{"compound": "rhombohedral In3Te2", "space_group": "No. 166", "method": "r2SCAN+rVV10", "spin polarization P of the electric current (P < 0 for minority spin) [%]": 0.00, "rms group velocity of electrons at the Fermi energy [10⁵ m/s]": 8.64, "smallest principal plasma frequency [eV]": 3.53, "resistivity–mean free path product [10⁻¹⁶ Ω m²]": 22.5, "best-axis ρλ product [10⁻¹⁶ Ω m²]": 19.4, "resistivity × electron MFP, worst axis [10⁻¹⁶ Ω m²]": 32.8}
{"compound": "A15 Mo3Ga", "method": "r²SCAN", "spin polarization P of the electric current (P < 0 for minority spin) [%]": 0.00, "smallest principal plasma frequency [eV]": 4.33, "free-carrier plasma frequency along the direction where it is highest [eV]": 4.33, "resistivity–mean free path product [10⁻¹⁶ Ω m²]": 13.3, "best-axis ρλ product [10⁻¹⁶ Ω m²]": 13.3, "resistivity × electron MFP, worst axis [10⁻¹⁶ Ω m²]": 13.3}
{"compound": "tetragonal Ag5Zn4Al", "space_group": "No. 123", "method": "r²SCAN", "spin polarization P of the electric current (P < 0 for minority spin) [%]": 0.00, "smallest principal plasma frequency [eV]": 7.61, "free-carrier plasma frequency along the direction where it is highest [eV]": 8.45, "resistivity–mean free path product [10⁻¹⁶ Ω m²]": 10.2, "best-axis ρλ product [10⁻¹⁶ Ω m²]": 9.5, "resistivity × electron MFP, worst axis [10⁻¹⁶ Ω m²]": 11.8}
{"compound": "Mg2Cu3Ge", "space_group": "P63/mmc", "method": "r²SCAN", "spin polarization P of the electric current (P < 0 for minority spin) [%]": 0.00, "smallest principal plasma frequency [eV]": 4.45, "free-carrier plasma frequency along the direction where it is highest [eV]": 6.50, "resistivity–mean free path product [10⁻¹⁶ Ω m²]": 15.7, "best-axis ρλ product [10⁻¹⁶ Ω m²]": 10.1, "resistivity × electron MFP, worst axis [10⁻¹⁶ Ω m²]": 21.6}